Simulation summary

Calculations on BaMgW2O8 (I-4m2) with HSE06 yield a mean atomic volume of 16.4 Å^3/atom.
With r²SCAN+D3(BJ), we obtain for Cr₃S₂ (I4/mmm, no. 139) a mean atomic volume of 13.5 Å^3/atom.
Calculations on zincblende MgSe (pressurized to 1.5 GPa) with LDA yield a mean atomic volume of 24.6 Å^3/atom.
Calculations on HfNb₃CN₃ (Pm-3m, no. 221) with r²SCAN-L yield a mean atomic volume of 11.1 Å^3/atom.
With GFN1-xTB (tight binding), we obtain for Ge₃Sn₁₁ (R3m, no. 160) a mean atomic volume of 31.6 Å^3/atom.
With GFN1-xTB (tight binding), we obtain for AgCu₂I₄ (P-42m, no. 111) a mean atomic volume of 33.2 Å^3/atom.
Calculations on Mg₃SnSe₄ (I-42m, no. 121) with PET-OMAD-S (machine-learned potential) yield a mean atomic volume of 28.7 Å^3/atom.
Calculations on V₅Si (Cmmm, no. 65) (pressurized to 3 GPa) with HISS yield a mean atomic volume of 12.6 Å^3/atom.
Calculations on InAl₂BN₄ (P-42m, no. 111) (+2.4% uniaxial deformation along [001]) with r2SCAN yield a mean atomic volume of 10.3 Å^3/atom.
Calculations on VMo (Pm-3m, no. 221) with r2SCAN yield a mean atomic volume of 14.3 Å^3/atom.
With PBEsol, we obtain for SiSn (Fmmm, no. 69) a mean atomic volume of 28.2 Å^3/atom.
Calculations on Ba₂SrNiO₄ (C2/c, no. 15) with PBEsol yield a mean atomic volume of 16.9 Å^3/atom.
Calculations on SrPtTeO₆ (P312, no. 149) with r²SCAN+D3(BJ) yield a mean atomic volume of 14.1 Å^3/atom.
With rVV10, we obtain for MgCaZn₃Te₅ (Imm2, no. 44) a mean atomic volume of 33.4 Å^3/atom.
With PET-OMat-S (machine-learned potential), we obtain for In₇PAs₅Sb (R3m, no. 160) a mean atomic volume of 30.1 Å^3/atom.
With HSE06, we obtain for CaRhAl₄Si₂ (P4/mmm, no. 123) a mean atomic volume of 17.7 Å^3/atom.